Simulation summary

We ran PBEsol on a sheet of GeSb2Se2Te2 (+0.75% uniaxial strain along a shortest lattice vector) (remark: doubtful) and found that its E_vac − E_CBM is 5.06 eV. We ran PBE on barium iron tantalate [P4/mmm, No. 123] (remark: not the ground state) and found that its cell parameter a is 4.026 Å, its unit cell dimension c is 8.488 Å, its theoretical density is 7.331 g cm⁻³, its nearest-neighbor distance averaged over all atoms is 2.158 Å, its minimum first-shell distance around Ta is 1.981 Å and its longest Ta bond length in the first coordination shell is 2.013 Å. We ran PBEsol on AuIn₃ [C2/m, No. 12] and found that its heat of formation is -0.09 eV atom⁻¹. We ran PW91 on TiGeO₄ [Cmmm, No. 65] (+2% (100) biaxial strain, out-of-plane dimension fixed) and found that its calculated band gap Eg is 1.07 eV. We ran MS2 on Cu₂GaInO₄ [P3̄m1, No. 164] (remark: doubtful: it includes the strain energy of another functional's geometry) and found that its heat of formation is -1.17 eV atom⁻¹. We ran PBE+U on Na₂LiCrF₇ [Ima2, No. 46] and found that its max. atomic spin moment ms is 2.020 μ_B. When CaSn [Cmcm] is calculated with rSCAN (remark: doubtful), the mean Fermi velocity ⟨vF⟩ is 4.117 10⁵ m/s. We ran PBE on InN [F-43m] (+3% biaxial strain in the (111) plane) and found that its cell parameter a is 5.111 Å, its theoretical density is 6.419 g cm⁻³, its nearest-neighbor distance averaged over all atoms is 2.189 Å, its minimum first-shell distance around In is 2.189 Å, its longest In bond length in the first coordination shell is 2.222 Å and its ε⊥ (normal to the (111) plane) is -1.779 %. Experiment gives unstrained InN (cubic, F-43m) a = 4.98 Å (300 K) and a density of 6.97 g/cm³ (X-ray). When WMo₂CrN₄ [P3m1, No. 156] is calculated with PBE (remark: doubtful), the mean atomic volume is 9.7 Å³/atom. When CuAu-type In₀.₅Ga₀.₅As (pressurized to 4.5 GPa) is calculated with LDA (remark: without LO-TO splitting), the highest phonon wavenumber at q = 0 (without LO–TO splitting) is 270 cm^-1. When CsRbSnBr₂Cl₄ [I4̄m2, No. 119] (sheared by +1.5% between the [100] and [001] axes) is calculated with PBE (remark: doubtful: the differences between the cells may be largely numerical noise or rounding), the hole eff. mass (directional harmonic avg.) is 1.574 mₑ. When Pd4AuAgSn4 [Pm] is calculated with LAK, the D(E) averaged from about 0.2 eV below to about 0.2 eV above EF is 0.303 states/eV per atom. We ran PBE+D3(BJ) on TaW3S7Te [Cm] and found that its heat of formation is -0.88 eV atom⁻¹. We ran HSE06 on InAlAsP [Pmm2] and found that its calculated minimum direct band gap is 1.918 eV. We ran PBE on a two-dimensional structure of germanium selenide (+2% in-plane uniaxial strain perpendicular to the shortest lattice vector) and found that its calculated minimum direct band gap is 0.973 eV. We ran PBE on YNi₂Ga [Pnma, No. 62] and found that its calculated band gap on the k-point mesh, which may exceed the true gap (0 if below 0.1 eV) is 0.00 eV.